DFT results

r²SCAN on HSE06 geometries run on alpha-Al2O3 (R-3c), N on O's site next to Y on Al's site, charge 0, spin 1/2, about C1 symmetry finished: sum of Al atomic spin populations = 0.00 electrons, sum of N atomic spin populations = 0.82 electrons, sum of O atomic spin populations = 0.15 electrons, sum of Y atomic spin populations = 0.03 electrons
HSE06 hybrid DFT run on wurtzite AlN, pair made of Al-site Ti and N-site O (Ti_Al–O_N), q = -1, S = 3/2, approximately C1 symmetry finished: sum of Al atomic spin populations = 0.56 electrons, sum of N atomic spin populations = 0.41 electrons, sum of O atomic spin populations = 0.13 electrons, sum of Ti atomic spin populations = 1.91 electrons